Simulation summary

crystal & system & method & remark & TS energy relative to separated reactants [eV] & activation barrier from the adsorbed state [eV] \\
\hline
amorphous SiO2 with 4.1×10¹⁴ OH/cm² & reaction [C2H3O2]* + MoO2Br2 → Br* + [C2H3O2]MoO2Br at a full inhibitor layer of acetic acid (bound by AcOH + OH* → C2H3O2* + H2O; 3.4 per nm²), 1.45 nm² cell & optB88-vdW//r2SCAN+rVV10 & not checked against measurements; a higher saddle may lie on the way; an unconfirmed saddle; one patch of a glass that a learned potential made; the slab has a lower form & 0.85 & 1.76 \\